V2W4O17 in C2/m by r²SCAN -> mean surface energy of the equilibrium shape 0.39 J/m², share of the equilibrium shape on its main form of face 42 %, flatness of the equilibrium shape 1.66, elongation of the equilibrium shape 1.03, sphericity of the equilibrium shape 0.82, formation energy of a 5 nm particle -2.235 eV per atom
Ta3AuAl2C in Fd-3m by r²SCAN -> mean surface energy of the equilibrium shape 2.36 J/m², flatness of the equilibrium shape 1, elongation of the equilibrium shape 1, sphericity of the equilibrium shape 0.97, formation energy of a 5 nm particle -0.291 eV per atom
CsSi27Sb3 in P-31m by r²SCAN -> mean surface energy of the equilibrium shape 0.30 J/m², share of the equilibrium shape on its main form of face 80 %, flatness of the equilibrium shape 7.25, elongation of the equilibrium shape 1, sphericity of the equilibrium shape 0.51, formation energy of a 5 nm particle 0.109 eV per atom
BaPd in Cmcm by r²SCAN -> mean surface energy of the equilibrium shape 0.47 J/m², share of the equilibrium shape on its main form of face 43 %, flatness of the equilibrium shape 1.53, elongation of the equilibrium shape 1.03, sphericity of the equilibrium shape 0.86, formation energy of a 5 nm particle -0.456 eV per atom
Li2SrC3 in I4/mmm, face: (0 0 1) by r²SCAN -> mean surface energy of the equilibrium shape 0.98 J/m², share of the equilibrium shape on its main form of face 54 %, flatness of the equilibrium shape 1, elongation of the equilibrium shape 1.3, sphericity of the equilibrium shape 0.93, formation energy of a 5 nm particle -0.082 eV per atom
Ba3Si2O7 in P63/mmc by r²SCAN -> mean surface energy of the equilibrium shape 0.73 J/m², share of the equilibrium shape on its main form of face 41 %, flatness of the equilibrium shape 1, elongation of the equilibrium shape 1.25, sphericity of the equilibrium shape 0.95, formation energy of a 5 nm particle -3.101 eV per atom
Na2BaCrO5 in I4/mcm, face: (0 0 1) by r²SCAN -> mean surface energy of the equilibrium shape 0.43 J/m², share of the equilibrium shape on its main form of face 41 %, flatness of the equilibrium shape 1.04, elongation of the equilibrium shape 1, sphericity of the equilibrium shape 0.90, formation energy of a 5 nm particle -2.122 eV per atom
Er2RuSn2SiTe in P4/nmm by r²SCAN -> mean surface energy of the equilibrium shape 0.63 J/m², share of the equilibrium shape on its main form of face 57 %, flatness of the equilibrium shape 2.62, elongation of the equilibrium shape 1, sphericity of the equilibrium shape 0.77, formation energy of a 5 nm particle -0.727 eV per atom
HfO2 in Pbca, face: (4 1 1) by r²SCAN -> mean surface energy of the equilibrium shape 1.39 J/m², share of the equilibrium shape on its main form of face 64 %, flatness of the equilibrium shape 1.02, elongation of the equilibrium shape 1.04, sphericity of the equilibrium shape 0.90, formation energy of a 5 nm particle -3.662 eV per atom
CsNaCa6Ge2As2 in P2/m, face: (2 1 1) by r²SCAN -> mean surface energy of the equilibrium shape 0.18 J/m², share of the equilibrium shape on its main form of face 72 %, flatness of the equilibrium shape 4.9, elongation of the equilibrium shape 1.02, sphericity of the equilibrium shape 0.60, formation energy of a 5 nm particle -0.775 eV per atom
Cs2Se3S in P21/c by r2SCAN+rVV10 -> mean surface energy of the equilibrium shape 0.22 J/m², share of the equilibrium shape on its main form of face 24 %, flatness of the equilibrium shape 1.13, elongation of the equilibrium shape 1.09, sphericity of the equilibrium shape 0.94, formation energy of a 5 nm particle -0.764 eV per atom
MgTe2O5 in Pbcn by r²SCAN (remark: with most of the surface rearranged) -> mean surface energy of the equilibrium shape 0.46 J/m², share of the equilibrium shape on its main form of face 56 %, flatness of the equilibrium shape 1.49, elongation of the equilibrium shape 1.07, sphericity of the equilibrium shape 0.89, formation energy of a 5 nm particle -1.546 eV per atom